First-principles data

* Rb<sub>2</sub>Pu<sub>2</sub>O<sub>5</sub> in P4/mmm: r²SCAN+U oxygen 2p occupation number per atom 4.8, O 2p-band center vs. VBM (occupied states) -2.93 eV
* YPd<sub>4</sub>P<sub>2</sub> in Cmmm: r2SCAN color coordinate L* 77, a* 1, CIELAB yellow-blue coordinate b* 6, chroma in the CIE L*a*b* colour space 6
* LaRuGeN in P4/nmm: r2SCAN unscreened Drude plasma frequency ħω_p 2.70 eV, smallest principal value of unscreened ħω_p 1.82 eV, first (lowest) plasmon energy 1.49 eV, width of the transparent region above the plasmon frequency 0.00 eV, opaque-surface solar absorptance α<sub>sol</sub> 58 %, daylight transmission at 10 nm thickness 36 %
* ZrCoRuSn in F-43m: r2SCAN unscreened Drude plasma frequency ħω_p 2.99 eV, opaque-surface solar absorptance α<sub>sol</sub> 53 %, daylight transmission at 10 nm thickness 22 %, mean interband ε″ (800–2500 nm) 17
* BaLa3Se4 in P63/mmc: HSE06 theoretical VBM–CBM gap 0.00 eV
* calcium tantalum oxynitride in P2<sub>1</sub>/c: r2SCAN formation energy -2.62 eV/atom
* Na<sub>2</sub>CdInO<sub>4</sub> in P2/m: HSE06 maximum absolute site-projected moment within O spheres 0.29 μ_B
* CoRh<sub>2</sub>GeO<sub>6</sub> in R3: r²SCAN+U shifted to the HSE06 gap n(0) 2.55, clamped-ion dielectric permittivity ε(∞) 6.52, refractive index n (λ = 589 nm) 2.73, long-wavelength birefringence 0.054, birefringence (λ = 589 nm) 0.082, V<sub>d</sub> 10
* Nb<sub>2</sub>V<sub>5</sub>Mo<sub>5</sub> in C2/m: r2SCAN Fermi-level density of states 0.79 per eV per atom
* Li<sub>3</sub>YS<sub>3</sub> in R-3: r²SCAN shifted to the HSE06 gap n(0) 2.11, clamped-ion dielectric permittivity ε(∞) 4.46, refractive index n (λ = 589 nm) 2.19, long-wavelength birefringence 0.021, birefringence (λ = 589 nm) 0.026, V<sub>d</sub> 19
* Zr<sub>2</sub>CI<sub>2</sub> in P-3m1: r²SCAN+rVV10 formation energy -1.07 eV/atom
* Ag<sub>2</sub>AuGa in P4/mmm: r2SCAN intensity reflection coefficient at 450 nm 70 %, intensity reflection coefficient at 550 nm 77 %, intensity reflection coefficient at 633 nm 81 %, intensity reflection coefficient at 650 nm 82 %
* C<sub>28</sub>H<sub>26</sub>Mn<sub>2</sub>N<sub>4</sub>O<sub>10</sub> in P-1: r²SCAN+rVV10 shifted to the HSE06 gap n(0) 1.74, clamped-ion dielectric permittivity ε(∞) 3.03, refractive index n (λ = 589 nm) 1.78, long-wavelength birefringence 0.332, birefringence (λ = 589 nm) 0.374, V<sub>d</sub> 23
* Fe<sub>3</sub>Pt<sub>5</sub> in Cmmm: r2SCAN stiffness coefficient c<sub>11</sub> 327 GPa, stiffness coefficient c<sub>12</sub> 177 GPa, stiffness coefficient c<sub>13</sub> 179 GPa, stiffness coefficient c<sub>22</sub> 326 GPa, stiffness coefficient c<sub>23</sub> 197 GPa, stiffness coefficient c<sub>33</sub> 312 GPa
* Cs5P5Se12 in P-4: r²SCAN+rVV10 shifted to the HSE06 gap ordinary index n<sub>o</sub> at 589 nm (E ⊥ c) 2.61, refractive index n<sub>c</sub> at 589 nm 2.49
* In2Ga6Sn in P-3m1, 119Sn Mössbauer spectrum: r2SCAN Sn Mössbauer shift δ (w.r.t. CaSnO<sub>3</sub> or SnO<sub>2</sub>) 2.27 mm/s, tin quadrupole splitting Δ 0.63 mm/s, zz component of the Sn electric-field-gradient tensor in its principal axis system -7.55 ×10²¹ V/m², asymmetry parameter η of the Sn EFG tensor 0.00
* Cs<sub>2</sub>Zn(CO<sub>3</sub>)<sub>2</sub> in R-3m: r²SCAN+rVV10 electron DOS effective mass 0.93 m0, conduction band effective density of states N<sub>c</sub> at room temperature 2.3e+19 per cm³, energy separation between the two lowest conduction bands 0.89 eV, m<sub>h</sub> 2.3 m0, effective hole mass for density of states calculations 4.1 m0, effective density of states in the valence band at room temperature 2.1e+20 per cm³
* Hf<sub>5</sub>Rh<sub>6</sub>In in Immm: r2SCAN unscreened Drude plasma frequency ħω_p 3.42 eV, smallest principal value of unscreened ħω_p 2.45 eV, first (lowest) plasmon energy 12.93 eV, opaque-surface solar absorptance α<sub>sol</sub> 46 %, daylight transmission at 10 nm thickness 36 %, hyperbolic window width 0.00 eV
* ScMoNi<sub>6</sub> in Pmm2: r2SCAN Fermi-level density of states 0.73 per eV per atom
* TaNbCrFe in F-43m: r2SCAN Ta 5d PDOS at E<sub>F</sub> (states/eV/Ta atom) 0.22, Nb 4d PDOS at E<sub>F</sub> (states/eV/Nb atom) 0.26, Cr 3d PDOS at E<sub>F</sub> (states/eV/Cr atom) 0.41, Fe 3d PDOS at E<sub>F</sub> (states/eV/Fe atom) 0.40
* Sr<sub>4</sub>GeAs<sub>4</sub> in P-43n: HSE06 theoretical VBM–CBM gap 1.41 eV
* ordered Hf<sub>0.75</sub>Ti<sub>0.25</sub>Fe in P4/mmm: r2SCAN V/N 14.7 A^3/atom
* YbIF in P-62m: r²SCAN+rVV10 V/N 32.6 A^3/atom
* CsNaZrSe3 in Cmcm: r²SCAN+rVV10 shifted to the HSE06 gap theoretical energy difference ΔE (absorption onset minus band gap) 0.19 eV, absorption threshold for vertical transitions at α = 10 μm⁻¹ 2.65 eV, direct optical absorption coefficient α at λ = 589 nm 0.00 per μm, ideal solar cell efficiency for a 0.5 μm thick absorber with direct absorption only 13.1 %